DFT results

Hf2Zr3CrN6 (P-3m1), Sc substituting for Zr (site 2 of 2), 1 in 9 by DFT (PBEsol) -> density of states within about 0.4 eV of the Fermi level 0.273 states/eV per atom, spin polarisation near the Fermi level -18.23 %, largest spin moment on one atom 1.815 μB
Bi3Sb5O4S8 (Imm2) by HSE12 -> theoretical band gap 0.77 eV
rhombohedral intermetallic Au₃Cu(112̄0) surface (R3̄m), 4.3 Å thick film by r2SCAN meta-GGA -> density of states within about 0.2 eV of the Fermi level 0.298 states/eV per atom
tetragonal rubidium magnesium antimonide RbMg₄Sb₃ (P4/mmm), neutral Mg vacancy defect, supercell of 32 atoms by HSE06 hybrid DFT -> theoretical widest gap near the Fermi level 1.080 eV, theoretical gap between filled and empty levels 0.000 eV